Simulation summary

orthorhombic BaCuF4 [Cmc21, #36], -2% [001] uniaxial strain
functional: DFT-LDA
remark: doubtful
N(E) within ~0.4 eV of E_F: 0.299 states/eV per atom
total energy per atom referenced to zero strain: 1.403 meV/atom
uniaxial stress (tension positive): -1.919 GPa

triclinic Si3GeN4SeO [P1, #1]
functional: r²SCAN
remark: doubtful
direction-averaged hole mass m_h (harmonic mean): 1.934 m_0

tetragonal Li2CuS2 [P-4m2, #115], ordered, space group P-4m2, 67% unlike pairs
functional: GGA-PBE
N(E) within ~0.4 eV of E_F: 0.544 states/eV per atom

trigonal GaSc2BN4 [P3m1, #156]
functional: PET-OMat-S (machine-learned potential)
volume: 12.0 Å³/atom

tetragonal BaO (barium oxide) [P4/nmm, #129], using the PbO cell parameters
functional: optB88-vdW
calculated electronic band gap: 1.97 eV
experiment: unstrained BaO (Fm-3m): band gap = 3.9 eV

L12 Pt3Zn [Pm-3m, #221]
functional: AM05
formation enthalpy: -0.32 eV/atom

tetragonal YCu4Al8 [I4/mmm, #139], +3% (001) biaxial strain
functional: r²SCAN
calculated electronic band gap: 0.00 eV

monoclinic TiPt2NiSi4 [Pm, #6], +2% (010) biaxial strain
functional: PET-OMat-S (machine-learned potential)
volume: 14.8 Å³/atom